Calculated properties

monoclinic Sc2NiGeSi (C2/m, no. 12), (001)-oriented surface, Sc termination above Ge; DFT (r2SCAN); outer atoms move out from slab middle (Sc): -0.06 Å
Zr3C2N (P-3m1), (10-11) surface, ending in half a plane of Zr over C, Zr and N; DFT (r2SCAN); outer atoms move out from slab middle (Zr): -0.05 Å
orthorhombic calcium diazide (Fddd, no. 70), (011)-oriented surface, N termination above N, N and Ca; DFT (r2SCAN); outer atoms move out from slab middle (N): -0.10 Å
orthorhombic ordered CdTe0.75S0.25 (Pmn21, no. 31), (010)-oriented surface, Cd termination above Te; r2SCAN+rVV10; outer atoms move out from slab middle (Cd): -0.76 Å
orthorhombic LaCo5P3 (Cmcm, no. 63), (130)-oriented surface, P (out of Co2P) termination above half a plane of La, 2 Co, 2 Co (out of Co2P) and 2 P; DFT (r2SCAN); outer atoms move out from slab middle (P): -0.09 Å
tetragonal BaMg2P2 (I4/mmm, no. 139), (101)-oriented surface, P termination above Mg; DFT (r2SCAN); outer atoms move out from slab middle (P): -0.08 Å
MoSi2-type Ti2Zn, (103)-oriented surface, Ti2Zn termination above Ti2Zn; DFT (r2SCAN); outer atoms move out from slab middle (Zn): 0.02 Å
monoclinic Ca2MnWO6 (P21/c, no. 14), (001)-oriented surface, half a plane of Ca termination above O, O, O, MnW, O, O, O, 2 Ca and O; r2SCAN+U; outer atoms move out from slab middle (Ca): -0.34 Å
trigonal Ca9Sn3O2 (P-3m1, no. 164), (10-10)-oriented surface, half a plane of Ca termination above CaSnO, 2 Ca and CaSn; DFT (r2SCAN); outer atoms move out from slab middle (Ca): 0.10 Å
hexagonal trivanadium tetrasulfide (P63/m, no. 176), (0001)-oriented surface, V3S4 termination above V3S4; DFT (r2SCAN); outer atoms move out from slab middle (V): -0.46 Å
Ti5Ga3 (P63/mcm), (10-11) surface, ending in Ga over Ti and Ti; DFT (r2SCAN); outer atoms move out from slab middle (Ga): -0.90 Å
hexagonal Ho3CuSiS7 (P63, no. 173), (11-20)-oriented surface, Ho (out of HoS) termination above Ho, S (out of HoS) and S; DFT (r2SCAN); outer atoms move out from slab middle (Ho): -0.62 Å